Simulation summary

With r²SCAN+U, we obtain for monoclinic Fe2SiO4F in C2/c, monoclinic a max. AM spin splitting of 0.72 eV, a mean altermagnetic spin-splitting energy ⟨ΔE⟩ of 0.260 eV and an E(lowest non-altermagnetic order) − E(lowest altermagnetic order) of 17.1 meV per magnetic atom.